Computed values

With r2SCAN, we obtain for Zn7S2O18H10 [P-1, triclinic] a DOS effective mass md* of the conduction band of 0.44 m_0, an effective density of states for electrons at T = 300 K of 7.3e+18 per cm³, a spacing of the two lowest CBs of 2.39 eV, a hole mass of 3.2 m_0, a hole DOS effective mass of 8.8 m_0 and an effective density of states in the valence band at 300 K of 6.6e+20 per cm³.